According to r²SCAN, CsCo3O6 (C2/m) has a net magnetization of 0.00 Bohr magnetons per atom. According to r²SCAN, Sc2IrIn (P4/mmm) has a shear modulus of elasticity of 54 GPa and a Young's modulus E of 137 GPa. According to r²SCAN, antiperovskite Mn3IrN (Pm-3m) has an absorption length at 30.4 nm (TDDFT) of 17.2 nm, an absorption length at 58.4 nm (TDDFT) of 6.0 nm, a R(30.4 nm) from TDDFT of 1 % and a R(58.4 nm) from TDDFT of 18.1 %. At the r²SCAN level, BaZn2O3 (Pna21) shows an average volume per atom of 14.8 Å³/atom.